First-principles data

1. O vacancy close to the interface of a HfO₂/SiO₂ gate stack on Si₀.₇₅Ge₀.₂₅(001) biaxially strained to match Si, 2.6 Å into the amorphous SiO2 from interface 1, the upper (001) face of Si0.75Ge0.25 against SiO2, total charge 0, reaction: among the atoms of Si-Si + a free H atom, a step that breaks Si-H and forms Si-Si and Si-H: HSE06 (remark: one path at one site in one model; the start was held apart, and is no minimum; not checked against measurements) energy of the initial state relative to the neutral site alone and a free H atom -0.44 eV
2. V_O near the SiO₂/4H-SiC interface, polar (0001) and (000-1) faces, 3.5 Å into the amorphous SiO2 from interface 1, the Si face, (0001), of 4H-SiC against SiO2, total charge 0, reaction: Si-Si + a free H atom → Si• + H-Si, or a bridge of H: RPBE (remark: one path at one site in one model; the start is hardly a minimum; the reactants have a lower arrangement; not checked against measurements) energy of the initial state relative to the neutral site alone and a free H atom 0.60 eV